Computed values

* intermediate in the aqueous cleavage of the Ge-Si bond of Ge(OSiH3)2(SiH3)-SiH3 (a cluster model of SiGe under its native oxide) by water, 3 further explicit waters, in pure water, direct path with no adduct; at this point: with the bond broken and a new group on the center: B3LYP-D4/C-PCM distance between the central Ge and the leaving Si 4.258 Å
* first intermediate in the aqueous cleavage of the Ge-Si bond of Ge(SiH3)(OH)2-SiH3 (a cluster model of SiGe) by F⁻, 4 further explicit waters, etchant at 1 mol/L, associative path; at this point: adduct: B3LYP-D4/C-PCM distance between the central Ge and the leaving Si 2.391 Å, length of the new Ge-F bond 2.159 Å, ∠(new bond, bond to LG) 82 degrees
* transition state in the aqueous oxidation of the Ge-Si bond of GeH2(SiH3)-SiH3 (a cluster model of SiGe) by Cl2, 3 further explicit waters, etchant at 1 mol/L, one-step oxidation; at this point: Ge-Cl forms, Si-Cl forms, Ge-Si breaks and Cl-Cl breaks: B3LYP-D4/C-PCM distance between the central Ge and the leaving Si 2.541 Å, abs(ν_imag) 149 cm^-1, forming Ge–Cl bond distance 2.743 Å, angle between the incoming and leaving groups at the reaction center 64 degrees
* the gas-phase silylation GeCl4 + SiHCl3 → GeCl3SiCl3 + HCl: ωB97X-D3(BJ) Ge–Si internuclear separation for the new bond in the first-listed product 2.35 Å, Ge-Si Mayer BO (bond formed, product 1) 0.85, Hirshfeld charge of Ge in the first product 0.31 e, H-Cl distance (new bond, second product) 1.28 Å, MBO(H–Cl) for the new bond in the second product 0.99
* second transition state for Ge–Si bond breaking in SiGe etching by liquid water (cluster model GeH(SiH₃)F-SiH₃), 3 further explicit waters, in pure water, associative path; at this point: Ge-Si breaks and H transfer: B3LYP-D4/C-PCM distance between the central Ge and the leaving Si 3.512 Å, abs(ν_imag) 551 cm^-1
* second intermediate in the aqueous cleavage of the Ge-Si bond of Ge(OH)2F-SiH3 (a cluster model of SiGe) by F⁻, 3 further explicit waters, etchant at 1 mol/L, associative path; at this point: with the bond broken and a new group on the center: B3LYP-D4/C-PCM distance between the central Ge and the leaving Si 4.103 Å
* the second transition state in the aqueous oxidation of the Ge-Si bond of GeH-Si at a corner of a ten-atom cage cut from silicon and capped with H, as on a (111) face, with Si elsewhere (a cluster model of SiGe) by HO2⁻, 3 further explicit waters, etchant at 1 mol/L, multistep oxidation; at this point: Ge-O forms, Ge-Si breaks and O-O breaks: B3LYP-D4/C-PCM distance between the central Ge and the leaving Si 2.888 Å, abs(ν_imag) 400 cm^-1, forming Ge–O bond distance 2.680 Å, angle between the incoming and leaving groups at the reaction center 36 degrees
* first transition state in the aqueous oxidation of the Ge-Si bond of GeH2(SiH3)-SiH3 (a cluster model of SiGe) by HO2⁻, 3 further explicit waters, etchant at 1 mol/L, multistep oxidation; at this point: Si-O forms: B3LYP-D4/C-PCM distance between the central Ge and the leaving Si 2.384 Å, abs(ν_imag) 43 cm^-1
* transition state in the aqueous cleavage of the Ge-Si bond of Ge(SiH3)3-SiH3 (a cluster model of SiGe) by water, 3 further explicit waters, in pure water, direct path with no adduct; at this point: Ge-O forms, Ge-Si breaks and H transfer: B3LYP-D4/C-PCM distance between the central Ge and the leaving Si 3.791 Å, abs(ν_imag) 58 cm^-1, forming Ge–O bond distance 3.203 Å, angle between the incoming and leaving groups at the reaction center 56 degrees
* gaseous Ge(SiH3)⁻, triplet, anion of: (silyl)germanium: ωB97X-D3(BJ) Ge–Si distance 2.406 Å
* second transition state for cleavage of the Ge–Si bond in the SiGe cluster model Ge(SiH₃)(OH)₂-SiH₃ by NH₂O⁻ in water, 3 further explicit waters, etchant at 1 mol/L, associative path; at this point: Ge-Si breaks: B3LYP-D4/C-PCM distance between the central Ge and the leaving Si 3.560 Å, abs(ν_imag) 38 cm^-1
* the second transition state in the aqueous oxidation of the Ge-Si bond of Ge(SiH3)(OH)2-SiH3 (a cluster model of SiGe) by HO2⁻, 4 further explicit waters, etchant at 1 mol/L, multistep oxidation; at this point: Ge-O forms, Ge-Si breaks, O-O breaks and H transfer: B3LYP-D4/C-PCM distance between the central Ge and the leaving Si 2.750 Å, abs(ν_imag) 241 cm^-1, forming Ge–O bond distance 2.567 Å, angle between the incoming and leaving groups at the reaction center 38 degrees